{"formula": "H/Si(001)-(2×1), H-covered everywhere but the reaction site", "case": "reaction Si2H6(g) → SiH3* + SiH3* (dissociative adsorption) at neighbouring atoms of two dimers in one row (bare Si and bare Si), 2.36 nm² cell", "xc": "transition-state theory on HSE06-D3(BJ)//r2SCAN+rVV10", "remark": "r2SCAN+rVV10 missed its lab check on barriers", "log10 of the rate of crossing the barrier in s⁻¹ (from the gas at 1 Torr, per free site, 400 °C)": 3.6, "log10 of the rate of crossing the barrier in s⁻¹ (from the gas at 1 Torr, per free site, 600 °C)": 3.3, "log10 of the rate of crossing the barrier in s⁻¹ (from the gas at 1 Torr, per free site, 800 °C)": 3.1, "log10 of the rate of crossing the barrier in s⁻¹ (from the gas at 1 Torr, per free site, 1000 °C)": 3.0, "log10 of the rate constant of crossing the barrier in s⁻¹ (from the adsorbed state, 400 °C)": 9.5, "log10 of the rate constant of crossing the barrier in s⁻¹ (from the adsorbed state, 600 °C)": 10.0}
{"formula": "otherwise H-covered Si(110)", "case": "reaction PH3(g) → PH2* + H* (dissociative adsorption; PH2 goes to the Si atom and H to the Ge atom) at two bonded surface atoms (bare Si and bare Ge), 1.25 nm² cell", "xc": "transition-state theory on r2SCAN+rVV10", "remark": "this method missed its lab check on barriers", "log10 of the rate of crossing the barrier in s⁻¹ (from the gas at 1 Torr, per free site, 400 °C)": 4.7, "log10 of the rate of crossing the barrier in s⁻¹ (from the gas at 1 Torr, per free site, 600 °C)": 4.2, "log10 of the rate of crossing the barrier in s⁻¹ (from the gas at 1 Torr, per free site, 800 °C)": 3.9, "log10 of the rate of crossing the barrier in s⁻¹ (from the gas at 1 Torr, per free site, 1000 °C)": 3.7, "log10 of the rate constant of crossing the barrier in s⁻¹ (from the adsorbed state, 400 °C)": 7.9, "log10 of the rate constant of crossing the barrier in s⁻¹ (from the adsorbed state, 600 °C)": 9.0}
{"formula": "α-cristobalite SiO2(101) with 4.9 single silanols per nm²", "case": "etch step (*O)3SiF + PF5(g) → (*O)2SiF2 + *OPF4 (PF5 breaking the Si-O back bond), 1.63 nm² cell", "xc": "transition-state theory on rev-vdW-DF2//r2SCAN+rVV10", "remark": "r2SCAN+rVV10 missed its lab check on barriers", "log10 of the rate of crossing the barrier in s⁻¹ (from the gas at 1 Torr, per free site, 25 °C)": -15.6, "log10 of the rate of crossing the barrier in s⁻¹ (from the gas at 1 Torr, per free site, 250 °C)": -9.0, "log10 of the rate of crossing the barrier in s⁻¹ (from the gas at 1 Torr, per free site, 600 °C)": -5.3, "log10 of the rate constant of crossing the barrier in s⁻¹ (from the adsorbed state, 25 °C)": -8.1, "log10 of the rate constant of crossing the barrier in s⁻¹ (from the adsorbed state, 250 °C)": -0.3, "log10 of the rate constant of crossing the barrier in s⁻¹ (from the adsorbed state, 600 °C)": 3.9}
{"formula": "Ge(100)-(2×1), with one Cl on each dimer atom", "case": "etch step (*Ge)2GeCl2 + HCl(g) → (*Ge)GeCl3 + *GeH (HCl breaking the Ge-Ge back bond; once the site has reacted with 1 Cl2), 1.28 nm² cell", "xc": "transition-state theory on HSE06-D3(BJ)//r2SCAN+rVV10", "remark": "r2SCAN+rVV10 missed its lab check on barriers; a lower path may exist; includes the strain of a crowded layer", "log10 of the rate of crossing the barrier in s⁻¹ (from the gas at 1 Torr, per free site, 25 °C)": -13.7, "log10 of the rate of crossing the barrier in s⁻¹ (from the gas at 1 Torr, per free site, 250 °C)": -6.4, "log10 of the rate of crossing the barrier in s⁻¹ (from the gas at 1 Torr, per free site, 600 °C)": -2.3, "log10 of the rate constant of crossing the barrier in s⁻¹ (from the adsorbed state, 25 °C)": -7.3, "log10 of the rate constant of crossing the barrier in s⁻¹ (from the adsorbed state, 250 °C)": 0.9}